Computed values

* Pb3CdTe2S2 [Pmmm]: r2SCAN maximum phonon frequency at Γ (simulation cell) 159.8 cm⁻¹
* Cd₄PbTeSe₄ [Cm, No. 8]: PBEsol maximum phonon frequency at Γ (simulation cell) 186.9 cm⁻¹, PbCd₄Te₅–PbCd₄Se₅ mixing energy (Imm2 endmembers as reference) 1.20 meV atom⁻¹
* CdZnAu₂La [F222, No. 22]: MACE-MPA-0 (machine-learned potential) maximum phonon frequency at Γ (simulation cell) 152.4 cm⁻¹, LaAu₂Zn₂–LaAu₂Cd₂ mixing energy (I4/mmm endmembers as reference) 19.49 meV atom⁻¹
* Ac₄N₂SeO₂ [C2/m, No. 12]: MACE-MPA-0 (machine-learned potential) maximum phonon frequency at Γ (simulation cell) 432.3 cm⁻¹
* YC₂ [Cmmm, No. 65]: MACE-MPA-0 (machine-learned potential) (remark: doubtful: the cells may differ in a second way, such as a distortion that only some of them made, so their differences needn't come from the stated change) maximum phonon frequency at Γ (simulation cell) 860.4 cm⁻¹
* Hg₂ZnCdSe₃Te [Cm, No. 8]: r2SCAN maximum phonon frequency at Γ (simulation cell) 188.8 cm⁻¹, CdZn₃Se₃Te–CdHg₃Se₃Te mixing energy (Cm endmembers as reference) 9.529 meV atom⁻¹
* AlY₃N [Pm3̄m, No. 221]: PET-OMat-S (machine-learned potential) maximum phonon frequency at Γ (simulation cell) 418.5 cm⁻¹
* ordered Mo₀.₂₅W₀.₇₅O₃ [Cm, No. 8]: HSE06 maximum phonon frequency at Γ (simulation cell) 1074 cm⁻¹
* ZnScRbBr₄Cl₂ [C2, No. 5]: r2SCAN maximum phonon frequency at Γ (simulation cell) 296.4 cm⁻¹, RbScZnBr₆–RbScZnCl₆ mixing energy (P312 endmembers as reference) -0.364 meV atom⁻¹
* CsLiTeBrCl5 [P1]: r2SCAN maximum phonon frequency at Γ (simulation cell) 298.8 cm⁻¹, CsLiTeCl₆–CsLiTeBr₆ mixing energy (P312 endmembers as reference) -1.836 meV atom⁻¹
* HgTeS₂ [C2/m, No. 12]: HSE06+D3 maximum phonon frequency at Γ (simulation cell) 363.9 cm⁻¹
* GaBr₂ [C2/m, No. 12]: r²SCAN+D3(BJ) maximum phonon frequency at Γ (simulation cell) 327.2 cm⁻¹
* ordered Sn₀.₅Si₀.₅C [Cm, No. 8]: r2SCAN maximum phonon frequency at Γ (simulation cell) 925.0 cm⁻¹, SiC–SnC mixing energy (Imm2 endmembers as reference) 88.82 meV atom⁻¹
* ZnCd₂Se₃ [Cc, No. 9]: HSE06 maximum phonon frequency at Γ (simulation cell) 204.3 cm⁻¹
* SnSrBaS₄ [Ama2, No. 40]: HSE06 maximum phonon frequency at Γ (simulation cell) 363.3 cm⁻¹, Sr₂SnS₄–Ba₂SnS₄ mixing energy (Ama2 endmembers as reference) -3.657 meV atom⁻¹
* VMgO₂ [C2/m, No. 12], +1% uniaxial strain along [100]: PBEsol maximum phonon frequency at Γ (simulation cell) 560.4 cm⁻¹, largest local magnetic moment (spin contribution) 2.191 Bohr magnetons, energy difference ΔE with respect to the unstrained lattice 0.628 meV atom⁻¹, uniaxial stress σ (positive in tension) 2.435 GPa
* InKRb₂I₃Br [Pm, No. 6]: r2SCAN maximum phonon frequency at Γ (simulation cell) 115.9 cm⁻¹, Rb₂KInBr₄–Rb₂KInI₄ mixing energy (P2/m endmembers as reference) 4.185 meV atom⁻¹
* InYF₄ [C2/c, No. 15]: r2SCAN maximum phonon frequency at Γ (simulation cell) 527.8 cm⁻¹
* RbNbF3 [Pm-3m]: r2SCAN (remark: doubtful: the cells may be in different spin or electronic states, so their differences needn't come from the stated change) maximum phonon frequency at Γ (simulation cell) 473.3 cm⁻¹
* NiPt₂Co [C2/m, No. 12]: SevenNet-0 (machine-learned potential) maximum phonon frequency at Γ (simulation cell) 204.9 cm⁻¹
* MnRu2Sn [R-3m], on the lattice of MnRu2Ga: CHGNet 0.3.0 (machine-learned potential) maximum phonon frequency at Γ (simulation cell) 248.3 cm⁻¹
* Ga₂Al₂N₂PAs [Fmm2, No. 42]: SevenNet-l3i5 (machine-learned potential) maximum phonon frequency at Γ (simulation cell) 543.0 cm⁻¹, Ga₄N₂PAs–Al₄N₂PAs mixing energy (I4̄2m endmembers as reference) -10.35 meV atom⁻¹
* RbLiMgSe2 [I-4m2]: r²SCAN+D3(BJ)-ATM maximum phonon frequency at Γ (simulation cell) 430.5 cm⁻¹
* ZrTiF4 [Pm]: PET-MAD-S 1.6+D3(BJ) (machine-learned potential) maximum phonon frequency at Γ (simulation cell) 532.8 cm⁻¹, TiF₂–ZrF₂ mixing energy (R3m endmembers as reference) 20.98 meV atom⁻¹